First-principles data

We ran HSE06 hybrid DFT on C16H28Mg3N2O24 (P-1, no. 2) and found that its calculated band gap is 4.5 eV.
We ran r2SCAN meta-GGA on Ti5Ni4Ru (P4/mmm, no. 123) and found that its elastic constant (C11) is 256 GPa, its elastic constant (C12) is 154 GPa, its elastic constant (C13) is 148 GPa, its elastic constant (C33) is 235 GPa, its elastic constant (C44) is 55.4 GPa and its elastic constant (C66) is 54.5 GPa.
We ran r2SCAN meta-GGA on Au7Zn5 (C2/m) and found that its absorption of a small sphere in water (400 to 700 nm) is 19 μm²/μm³ and its absorption of a small sphere in water (700 to 1350 nm) is 1.9 μm²/μm³.
We ran r2SCAN meta-GGA on YNi4Ge (Cmmm, no. 65) and found that its formation energy is -0.5 eV/atom.
We ran r²SCAN+rVV10 on HoYAg2Te4 (Cmm2, no. 35) and found that its electron mass (along c) is 0.33 m_e, its electron mass (along b) is 0.61 m_e and its electron mass (along a) is 0.98 m_e.
We ran r²SCAN+rVV10 on C7H3N4I (P2_1, no. 4) and found that its field gradient Vzz (I) is 129 ×10²¹ V/m², its field gradient's asymmetry (I) is 0.14, its quadrupole coupling size (I) is 2139 MHz and its highest NQR line (I) is 639 MHz.
When Zr3PdPt2ZnGa2 (Amm2) is calculated with r2SCAN meta-GGA, the plasma frequency is 3.28 eV, the rms Fermi velocity is 4.88 ×10⁵ m/s, the resistivity times mean free path is 24.8 ×10⁻¹⁶ Ω m², the lowest plasma frequency is 1.01 eV, the highest plasma frequency is 5.38 eV and the resistivity times mean free path along best axis is 9.89 ×10⁻¹⁶ Ω m².
We ran r2SCAN meta-GGA on Sc3Ag2 (I4/mmm, no. 139) and found that its net magnetic moment is 0.0 μB/atom.
We ran r2SCAN meta-GGA on MgCuAu4Al2 (R-3m, no. 166) and found that its volume is 16 Å³/atom.
We ran r2SCAN meta-GGA on Y5Cu2Zn (I4/mcm, no. 140) and found that its electrons per atom (filled shells, Y 4d) is 2.2, its band centre from the Fermi level (filled shells, Y 4d) is -1.42 eV, its electrons per atom (filled shells, Cu 3d) is 9.7, its band centre from the Fermi level (filled shells, Cu 3d) is -3.38 eV, its electrons per atom (filled shells, Zn 3d) is 9.9 and its band centre from the Fermi level (filled shells, Zn 3d) is -6.98 eV.
We ran r2SCAN meta-GGA on SrNi3In2 (P6/mmm, no. 191) and found that its interband ε2 (0.5 eV) is 49, its interband ε2 (0.75 eV) is 47, its interband ε2 (1 eV) is 51, its interband ε2 (1.25 eV) is 22, its interband ε2 (1.5 eV) is 15 and its interband ε2 (2 eV) is 7.8.
When FeCoAl12 (Amm2, no. 38) is calculated with r2SCAN meta-GGA, the interband ε2 (3 eV) is 32 and the interband ε2 (5 eV) is 6.6.
When Ba3Ag4Au2 (C2/m, no. 12) is calculated with r2SCAN meta-GGA (remark: metallic, and in good metals electrons carry most of the heat), the bulk over shear modulus is 2.41, the longitudinal sound speed is 2.88 km/s, the transverse sound speed is 1.49 km/s, the mean sound speed is 1.67 km/s, the Debye temperature is 161 K and the minimum lattice thermal conductivity is 0.34 W/(m K).
When ZrNb2P (Cmcm, no. 63) is calculated with r2SCAN meta-GGA, the interband ε2 (3 eV) is 17 and the interband ε2 (5 eV) is 12.
We ran r2SCAN meta-GGA on BaAgAuZn2 (Imm2) and found that its formation energy is -0.3 eV/atom.
We ran r²SCAN+rVV10 on HgZn2Cl6 (C2/c) and found that its electrons per atom (filled shells, Hg 5d) is 10, its band centre from the valence band top (filled shells, Hg 5d) is -5.07 eV, its electrons per atom (filled shells, Zn 3d) is 10, its band centre from the valence band top (filled shells, Zn 3d) is -5.04 eV, its electrons per atom (filled shells, Cl 3p) is 5.6 and its band centre from the valence band top (filled shells, Cl 3p) is -1.62 eV.
When K4BaGe3O9 (C2, no. 5) is calculated with r2SCAN meta-GGA, the distance to the next valence band is 0.00 eV.
When CaTi2IrO8 (Cmmm, no. 65) is calculated with r2SCAN meta-GGA, the bulk over shear modulus is 4.04, the longitudinal sound speed is 6.79 km/s, the transverse sound speed is 2.93 km/s, the mean sound speed is 3.31 km/s, the Debye temperature is 438 K and the minimum lattice thermal conductivity is 1.4 W/(m K).
We ran r²SCAN+rVV10 on C15H10F6S2 (P-1, no. 2) and found that its formation energy is -0.4 eV/atom.
We ran HSE06 hybrid DFT on RbMgCrF6 (Imma, no. 74) and found that its calculated least direct gap is 5.15 eV.
We ran r²SCAN+rVV10 on PmBr2Cl (Cmcm, no. 63) and found that its electron mass within layers is 1.4 m_e, its electron density of states mass is 1.3 m_e, its effective density of conduction states at 300 K is 3.8e+19 per cm³, its distance to the next conduction band is 0.18 eV, its hole mass is 1.2 m_e and its hole mass within layers is 0.95 m_e.
When V4Mn5Ga (P4/mmm) is calculated with r2SCAN meta-GGA, the shear modulus is 81.6 GPa, the Young's modulus is 190 GPa, the Poisson ratio is 0.17, the density is 6.65 g/cm³, the hydrostatic bulk modulus is 93.4 GPa and the universal anisotropy index is 0.18.
When CoNb4S8 (P6_3/mmc, no. 194) is calculated with r2SCAN meta-GGA, the states at the Fermi level is 0.32 per eV per atom.
We ran r2SCAN meta-GGA on La5ZnSn3 (P6_3/mcm, no. 193) and found that its formation energy is -0.8 eV/atom.
When K2FeO4 (Pnma) is calculated with HSE06 hybrid DFT, the calculated band gap is 3.5 eV.
When Ti3Mn8In (Cm, no. 8) is calculated with r2SCAN meta-GGA (remark: metallic, and in good metals electrons carry most of the heat), the bulk over shear modulus is 0.97, the longitudinal sound speed is 5.14 km/s, the transverse sound speed is 3.39 km/s, the mean sound speed is 3.71 km/s, the Debye temperature is 450 K and the minimum lattice thermal conductivity is 1.1 W/(m K).
When Zr4GaSnC2 (P-6m2, no. 187) is calculated with r2SCAN meta-GGA, the volume is 18 Å³/atom.
When Ca3Ag2In (P4/mmm, no. 123) is calculated with r2SCAN meta-GGA, the wavelength (dip in reflectance) is 420 nm and the reflectance (dip in reflectance) is 47 %.
We ran HSE06 hybrid DFT on Na2BaPuCl8 (P2/m, no. 10) and found that its calculated band gap is 1.5 eV.
We ran r²SCAN+rVV10 on La4N2Te2Se (C2/m) and found that its electrons per atom (filled shells, Te 5s) is 1.7, its band centre from the valence band top (filled shells, Te 5s) is -9.99 eV, its electrons per atom (filled shells, Te 5p) is 4.6, its band centre from the valence band top (filled shells, Te 5p) is -1.56 eV, its electrons per atom (filled shells, Se 4p) is 4.5 and its band centre from the valence band top (filled shells, Se 4p) is -2.67 eV.
We ran r2SCAN meta-GGA on CaCoIrP2 (I-4m2, no. 119) and found that its states at the Fermi level per eV per atom of its element (Ca 3d) is 0.24, its states at the Fermi level per eV per atom of its element (Co 3d) is 0.52, its states at the Fermi level per eV per atom of its element (Ir 5d) is 0.31 and its states at the Fermi level per eV per atom of its element (P 3p) is 0.18.
When Ti5CrSb2 (I4/mcm, no. 140) is calculated with r2SCAN meta-GGA, the mean Bader charge (Ti) is 0.98 e, the mean Bader charge (Cr) is -1.46 e and the mean Bader charge (Sb) is -1.71 e.